We ran AM05 on Fe5Pt4Pd (Pmmm) and found that its mean density of states in a window of roughly ±0.2 eV centred on E_F is 0.642 states/eV per atom, its spin polarization near the Fermi level is -42.07 % and its largest on-site spin moment is 2.865 Bohr magnetons.
When CuNi2AuIn2 (Cmmm) (+3% uniaxial strain parallel to [001]) is calculated with r2SCAN, the mean density of states in a window of roughly ±0.2 eV centred on E_F is 0.588 states/eV per atom, the elastic strain energy is 7.273 meV per atom and the uniaxial stress (+ tensile, − compressive) is 4.604 GPa.
We ran PBEsol on Co2Pt2Ni3 (C2/m) and found that its mean density of states in a window of roughly ±0.2 eV centred on E_F is 1.058 states/eV per atom, its spin polarization near the Fermi level is -67.59 %, its Hill-averaged shear modulus G_H is 108.6 GPa, its Hill-averaged Young's modulus is 283.8 GPa, its largest on-site spin moment is 1.815 Bohr magnetons and its polycrystalline Poisson's ratio ν (Hill average) is 0.307.
We ran r2SCAN on ScNiAl2 (Cmcm) (+3.6% uniaxial strain along [100], other dimensions held) and found that its mean density of states in a window of roughly ±0.2 eV centred on E_F is 0.430 states/eV per atom, its elastic strain energy is 12.12 meV per atom and its uniaxial stress (+ tensile, − compressive) is 6.738 GPa.
We ran r2SCAN on PtCo2Pd (P3m1) and found that its mean density of states in a window of roughly ±0.2 eV centred on E_F is 0.772 states/eV per atom, its average v_F is 4.084 10⁵ m/s, its spin polarization near the Fermi level is -57.26 %, its largest on-site spin moment is 2.105 Bohr magnetons and its orbital magnetic moment of the most magnetic element is 0.092 Bohr magnetons.
When A15 V3Ge (shear strain of +3.6% between the [110] and [001] directions) is calculated with PBEsol, the mean density of states in a window of roughly ±0.2 eV centred on E_F is 1.467 states/eV per atom, the elastic strain energy is 1.738 meV per atom and the shear stress τ is 1.827 GPa.
When TaNiCu2 (Pmmn) is calculated with LDA, the mean density of states in a window of roughly ±0.2 eV centred on E_F is 0.554 states/eV per atom.
We ran rVV10 on In3Te4 (R-3m) (-3% uniaxial strain parallel to [0001]) and found that its mean density of states in a window of roughly ±0.2 eV centred on E_F is 0.298 states/eV per atom, its elastic strain energy is 2.823 meV per atom and its uniaxial stress (+ tensile, − compressive) is -0.858 GPa.
When tantalum(IV) sulfide (R-3m) (-1% uniaxial strain parallel to [0001]) is calculated with LDA, the mean density of states in a window of roughly ±0.2 eV centred on E_F is 0.542 states/eV per atom.
We ran HSEsol on AuAg (P4/nmm) and found that its mean density of states in a window of roughly ±0.2 eV centred on E_F is 0.243 states/eV per atom.
When WAl8 (I4/mmm) (-1% (001) biaxial strain) is calculated with HSE06, the mean density of states in a window of roughly ±0.2 eV centred on E_F is 0.425 states/eV per atom, the elastic strain energy is 2.119 meV per atom and the average in-plane stress (tensile positive) is -2.223 GPa.
When Zn2Pb2As3P (C2) is calculated with vdW-DF-cx, the mean density of states in a window of roughly ±0.2 eV centred on E_F is 0.052 states/eV per atom.
When Al3Cu4 (I4/mmm) (+1% uniaxial deformation along [001], cell otherwise fixed) is calculated with AM05, the mean density of states in a window of roughly ±0.2 eV centred on E_F is 0.196 states/eV per atom.
When YOs2Ge2 (I4/mmm) is calculated with HSE06, the mean density of states in a window of roughly ±0.2 eV centred on E_F is 0.435 states/eV per atom.
We ran HSE06 on Nb2RuMo (P4/mmm) and found that its mean density of states in a window of roughly ±0.2 eV centred on E_F is 0.264 states/eV per atom and its average v_F is 5.792 10⁵ m/s.
We ran LDA on Cs2NaNbOBr5 (I4mm) (remark: doubtful: the average over energy may be far from the value at the Fermi level itself, and can even change the other way) and found that its mean density of states in a window of roughly ±0.2 eV centred on E_F is 0.474 states/eV per atom.
We ran LDA on TiRu2RhAl2 (P4mm) and found that its mean density of states in a window of roughly ±0.2 eV centred on E_F is 0.343 states/eV per atom.
We ran r2SCAN on TaCu5 (C2/m) and found that its mean density of states in a window of roughly ±0.2 eV centred on E_F is 0.368 states/eV per atom and its energy per atom referenced to the P4/mmm structure is 42.87 meV per atom.
When titanium(IV) selenide (R-3m) (under 4 GPa) is calculated with rMS-RPBEl, the mean density of states in a window of roughly ±0.2 eV centred on E_F is 0.278 states/eV per atom and the average v_F is 4.186 10⁵ m/s.
When HfTi2P4 (Immm) is calculated with SCAN+rVV10, the mean density of states in a window of roughly ±0.2 eV centred on E_F is 0.431 states/eV per atom.
We ran MN12-L on Y2Ru3Cu (R-3m) and found that its mean density of states in a window of roughly ±0.2 eV centred on E_F is 0.900 states/eV per atom.
When Pt3Ni2 (P-1) (spins ferromagnetic) is calculated with LDA, the mean density of states in a window of roughly ±0.2 eV centred on E_F is 1.705 states/eV per atom, the spin polarization near the Fermi level is -41.37 % and the largest on-site spin moment is 0.723 Bohr magnetons.
When Mg2Be2ZnTe5 (R3m) (under 2 GPa) is calculated with mBEEF, the mean density of states in a window of roughly ±0.2 eV centred on E_F is 0.223 states/eV per atom.
We ran PBEsol on HfMo2 (Fd-3m) and found that its mean density of states in a window of roughly ±0.2 eV centred on E_F is 0.519 states/eV per atom.
When Fe2WCSn (P4/mmm) ((001)-plane biaxial strain: +2%, cell clamped out of plane) is calculated with PBEsol, the mean density of states in a window of roughly ±0.2 eV centred on E_F is 0.645 states/eV per atom, the spin polarization near the Fermi level is -46.97 %, the largest on-site spin moment is 1.902 Bohr magnetons, the orbital magnetic moment of the most magnetic element is 0.081 Bohr magnetons, the elastic strain energy is 15.27 meV per atom and the average in-plane stress (tensile positive) is 9.385 GPa.
We ran r2SCAN on TaNb4 (I4/m) and found that its mean density of states in a window of roughly ±0.2 eV centred on E_F is 1.400 states/eV per atom.
When HfZrSnSe6 (P3m1) is calculated with SCAN, the mean density of states in a window of roughly ±0.2 eV centred on E_F is 0.348 states/eV per atom.
When CoPt7 (I4/mmm) (+1.6% (001) biaxial strain) is calculated with r2SCAN, the mean density of states in a window of roughly ±0.2 eV centred on E_F is 1.023 states/eV per atom, the spin polarization near the Fermi level is -9.12 % and the largest on-site spin moment is 2.263 Bohr magnetons.
When AlB4NSb4 (R3m) (at 5 GPa) is calculated with PBEsol (remark: doubtful: it relaxed to a cell whose proportions differ from the given one's by over 8%), the mean density of states in a window of roughly ±0.2 eV centred on E_F is 0.331 states/eV per atom.
We ran PBEsol on W2Co3Ni3 (R32) (+0.75% biaxial strain in the (0001) plane) and found that its mean density of states in a window of roughly ±0.2 eV centred on E_F is 0.764 states/eV per atom, its elastic strain energy is 1.764 meV per atom and its average in-plane stress (tensile positive) is 3.287 GPa.
We ran r2SCAN on Sc4Bi3Se (Cmmm) (under 1.5 GPa) and found that its mean density of states in a window of roughly ±0.2 eV centred on E_F is 0.354 states/eV per atom.
We ran MS2 on YbAu3B2 (P6/mmm) (fixed YbRh3B2 cell) and found that its mean density of states in a window of roughly ±0.2 eV centred on E_F is 0.366 states/eV per atom.